Computed values

adsorbate-free Co(0001), C atom (bonded to H, 2 C and Pt) of intact adsorbed Pt(MeCp)Me3, adsorbed at a surface density of 1.19 × 10¹⁴ per cm² by r²SCAN ΔSCF on r²SCAN+rVV10 geometries (remark: its lab check passed, but had no case like this; at best metastable, as a reacted form is lower) => C 1s core-level binding energy relative to E_F (calibrated against one experimental peak) 284.85 eV
first transition state in the aqueous cleavage of the Zn-O bond of Zn(OH)(H2O)2-OZn(OH)(H2O)2 (a cluster model of an oxide of In, Ga, Zn or Sn, such as IGZO or ITO) by HO2⁻ (keeping its O-O bond), 3 further explicit waters, etchant at 1 mol/L, a path on which the metal first binds the new group; at this point: Zn-O forms and H transfer by B3LYP-D4/C-PCM => angle between the incoming and leaving groups at the reaction center 91 degrees
a Si dangling bond (backed by three Si) with B in place of the Si near the interface of Si2N2O on Si(001), 1.0 Å into the Si from interface 2 by HSE06 (remark: one site in one model; not checked against measurements) => passivation reaction energy (negative if exothermic) exchanging atoms with α-rhombohedral B and Si (Fermi level at mid-gap of Si) 0.93 eV
amorphous HfO2 on amorphous In3GaZn2O8, added Al atom (bonded to 5 O at 1.81 to 2.00 Å; 1.3 Å into the amorphous In3GaZn2O8 from the interface) at Al on In's site with added H (charge +1; 0.6 Å into the amorphous In3GaZn2O8 from the interface) in a stack by PBEsol ΔSCF on HSE06 geometries (remark: atoms' shifts narrowly missed their lab check; one small model of the interface) => Al 2p photoelectron binding energy E_b (from the a-In3GaZn2O8 valence-band top, scale anchored to one experimental line) 72.64 eV
amorphous In-Ga-Zn-O (In:Ga:Zn = 1:1:4), Zn atom (with a share of the trapped electrons; neighbours O at 1.98, 2.04 and 2.07 Å; nearest metal Zn at 2.60 Å; 1.57 Å from the defect) at an O vacancy (charge 0; the missing O was bonded to 4 Zn; nearest metals Zn at 1.6 Å, Zn at 1.9 Å, Zn at 1.9 Å, Zn at 3.0 Å and In at 3.6 Å) by r2SCAN (remark: a learned potential made the glass) => gain ΔN_s in sphere-integrated s-state occupation, referenced to the same atom in the defect-free system 0.07
Ir(111) surface with a 1/4 ML (2×2) oxygen overlayer in fcc hollow sites, Cl atom (bonded to Ge, and to Ir of the surface) of intact adsorbed GeCl4, adsorbed at a surface density of 0.98 × 10¹⁴ per cm² by r²SCAN ΔSCF on r²SCAN+rVV10 geometries (remark: its lab check passed, but had no case like this; at best metastable, as a reacted form is lower) => Cl 2p3/2 core-level binding energy relative to E_F (calibrated against one experimental peak) 198.26 eV
rutile titanium(IV) oxide, Tc substitutional on Ti, charge +2, spin 1/2, about C2 symmetry, nucleus: O with 3 Ti at 1.87 to 2.00 Å, 4.6 Å from the atom with the most spin, mean of 4 alike by HSE06 => ¹⁷O principal hyperfine coupling constant (smallest in magnitude) -0.44 MHz, principal component of A(¹⁷O) with the second-largest magnitude -0.50 MHz, largest-magnitude principal value of the ¹⁷O hyperfine tensor -1.70 MHz, core-polarization contribution to the ¹⁷O isotropic hyperfine coupling constant 0.20 MHz
NH2/OH/NH-terminated a-Si2N2O (1.7, 3.4 and 3.4 groups/nm², respectively), etch step (*N)(*O)2Si(OH) + H2O(g) + H2O(g) → (*N)(*O)Si(OH)2 + *OH + H2O(g) (H2O breaking the Si-O back bond, with a second H2O as the proton's relay), Si site with initial Si-O bond lengths of 1.62, 1.63 and 1.63 Å and Si-N of 1.71 Å, cleavage of the 1.63 Å bond, 1.18 nm² surface cell by r²SCAN+rVV10 (remark: one patch of a glass that a learned potential made; one site of one small amorphous model; the surface is metastable, as it has a lower form) => zero-point contribution to the activation barrier measured from the adsorbed reactant 0.04 eV, ZPE correction to the transition-state energy relative to the separated reactants 0.26 eV, zero-point energy correction to the co-adsorption energy of the two reactant molecules 0.23 eV
rhombohedral lanthanum aluminium oxide (space group R-3c), N–N defect pair (N_O–N_O), lowest formation energy configuration for each q by HSE06 (remark: rough, as the host's stress is far from linear; the supercell may bias an open shell's anisotropy; not checked against measurements) => slope of defect formation energy vs. (001) biaxial tensile strain, charge state +3, Fermi level at VBM -301 meV/%, strain sensitivity of the defect formation energy under [100] uniaxial tensile stress, signed minimum over orientations (q = +3, Fermi level at VBM) -84 meV/%, upper limit over orientations of the formation energy vs. tensile strain slope, uniaxial stress along [100], charge +3, Fermi energy at the valence band edge -43 meV/%
molybdenite (moly disulfide) (space group P63/mmc), interstitial Fe atom by HSE06 (remark: a lower state may be missing; less sure for a partly filled d or f shell; this method missed its lab check) => transition level ε(+2/+1) measured down from the CBM 0.89 eV, transition level ε(+1/0) measured down from the CBM 0.14 eV
a Ge dangling bond (backed by two Ge and one Si) near the interface of SiO2 on relaxed Si0.25Ge0.75(001), 0.5 Å into the Si0.25Ge0.75 from interface 2, total charge 0, reaction: Ge-H + HF → Ge-F + H2 by r²SCAN+rVV10 (remark: one path at one site in one model; the products have a lower arrangement; not checked against measurements) => final-state energy relative to the isolated neutral passivated site and gas-phase HF 0.21 eV
AlCl adsorbed on Al-terminated D023-ZrAl3(110) by RPBE//rev-vdW-DF2 (remark: the same calculation in rev-vdW-DF2 missed its lab check; some starts fell apart, so it may be short-lived) => adsorption energy E_ads (negative = bound) -1.62 eV, formation energy referenced to solid Al and gas-phase HCl and H2 -1.28 eV